Crystal, Symmetry, Method, Remark, Formation energy per atom [eV per atom]
NbWRhAl, P4mm, LAK, doubtful: it includes the strain energy of another functional's geometry, -0.28